First-principles data

At the LAK on r2SCAN geometries level, an O atom (bonded to 1 In, 1 Ga and 1 Zn; to 2 In and 1 Ga without the defect; 3.34 Å from the defect) at an O vacancy (charge 0; the missing O was bonded to 3 In and 1 Ga; nearest metals In at 1.6 Å, In at 2.2 Å, In at 2.5 Å, Ga at 2.6 Å and Zn at 3.4 Å) in amorphous InGaZnO4 of low density (4.75 g/cm³) (remark: such values missed their lab check; a learned potential made the glass) shows an oxygen-17 quadrupolar coupling C_Q of 4.15 MHz.